[r2SCAN meta-GGA] 4H-SiC:N (P63mc, 0.781% of C sites, [N] = 3.8×10²⁰ cm⁻³), neutral dopant in a periodic supercell, hexagonal site with 4 Si neighbors, undoped r2SCAN lattice parameters, 3m site symmetry, without SOC (remark: not checked against measurements): calculated band gap of the undoped host = 2.605 eV
[rev-vdW-DF2//r2SCAN+rVV10] Ru (0001), bare, tetrakis(dimethylamido)hafnium adsorbed on a full inhibitor layer of bis(dimethylamino)dimethylsilane (bound by SiMe2(NMe2)2 → SiC6H17N2* + ½ H2; 1.9 per nm²), less one molecule per cell,, lateral cell area: 1.57 nm² (remark: not checked against measurements): molecular adsorption energy (negative if bound) = -1.01 eV
[r2SCAN+rVV10] SiH2(NEt2)2 adsorbed on bare cubic TaN(100), distorted, molecularly adsorbed at 0.65 per nm² (remark: the thin slab distorts; the surface is metastable, as it has a lower form): net Bader charge on the adsorbate = 0.15 e, work function change on adsorption = -0.81 eV
[RPBE//rev-vdW-DF2] SiHI3/NbSi2(10-12) (Si-terminated) (remark: the same calculation in rev-vdW-DF2 missed its lab check; an adsorbate has partly split; some starts fell apart, so it may be short-lived): adsorption energy (negative if bound) = -0.04 eV, formation energy (against HI(g), SiH4(g) and H2(g)) = -1.84 eV
[DD-PBE0] interstitial H in amorphous In-Ga-Zn oxide (In:Ga:Zn = 2:3:1), mean over sites (remark: a learned potential made the glass; not checked against measurements; in r2SCAN it would probably ionise first at some sites): lowest single-hop barrier (charge -1, H moves among the metals) = 0.95 eV
[a collision-limit estimate on r2SCAN-D4//PBE0-D3(BJ)] gas-phase reaction ZnMeEt → ZnMe + Et (remark: not checked against measurements): log10 of an upper bound on the high-pressure rate constant in s⁻¹ (200 °C) = -10.0, log10 of an upper bound on the high-pressure rate constant in s⁻¹ (300 °C) = -5.0, log10 of an upper bound on the high-pressure rate constant in s⁻¹ (400 °C) = -1.5
[r2SCAN-D4//ωB97X-D3(BJ)] gaseous HfF4(NCMe), name: (acetonitrile)tetrafluorohafnium (remark: not checked against measurements): vertical ionization energy = 11.98 eV, adiabatic ionization energy (the cation is rearranged) = 10.80 eV, adiabatic electron affinity = 0.90 eV, anion vertical detachment energy = 2.87 eV
[ωB97M-V/SMD//B3LYP-D4] intermediate in the aqueous cleavage of the Sn-O bond of Sn(OH)3-OGa(OH)2(H2O) (a cluster model of an oxide of In, Ga, Zn or Sn, such as IGZO or ITO) by HF, 3 further explicit waters, etchant at 1 mol/L, a path on which the metal first binds the new group; at this point: with the bond whole and a new group other than water on the metal: Sn-O Wiberg bond order (bond to the leaving group) = 0.36, intrinsic atomic orbital charge on the central Sn = 2.00 e, intrinsic atomic orbital charge on the leaving O = -0.84 e, Sn-F Wiberg bond order (new bond) = 0.46
[HSE06 hybrid DFT] a-Al2O3/a-SiO2 stack, O atom (bonded to 1 H at 0.97 Å, 1 Si at 1.74 Å and 1 Al at 1.82 Å; bonded to the added H; 1.2 Å into the amorphous SiO2 from the interface) at interstitial H (charge +1; 1.9 Å into the amorphous SiO2 from the interface) in a stack (remark: one small model of the interface): intrinsic-atomic-orbital (IAO) charge of O (ground state) = -0.77 e
[r2SCAN+rVV10] antipolar orthorhombic (Pbca) ZrO2 with Sc on 6.25% of the cation sites and Ta on 6.25% of the cation sites, stress-free, one quasi-random Zr28Sc2Ta2O64 cell: effective coordination number of O = 3.4, mean bond length of O = 2.138 Å
[r2SCAN+rVV10] one Ar atom on free-standing monolayer h-BN with a ten-atom hole (two fused rings) whose 8 rim atoms each carry one H, at the saddle point for crossing the sheet, with one of the relaxed defect's two inequivalent sides defined as upper: height above the sheet's mid-plane = 0.12 Å, lateral distance from the defect's centre = 0.19 Å, Bader charge of Ar = -0.01 e, shortest distance from the guest Ar to the sheet's H = 2.49 Å, shortest distance from the guest Ar to the sheet's N = 3.23 Å, widening of the opening (mean in-plane move of the nearest atoms away from the guest) = 0.08 Å
[RPBE] an As dangling bond (backed by one Al, one Ga and one In) near the interface of Al2O3 on As-terminated In0.5Ga0.5As(001), 1.0 Å into the In0.5Ga0.5As from interface 2, the lower As-terminated (001) face of In0.5Ga0.5As against Al2O3, total charge 0, reaction: As-H + H2O → As-OH + H2 (remark: one path at one site in one model; an end point may not be fully relaxed; more than one step, with one saddle converged; not checked against measurements): energy of the transition state relative to the neutral passivated site alone and H2O in the gas = 1.53 eV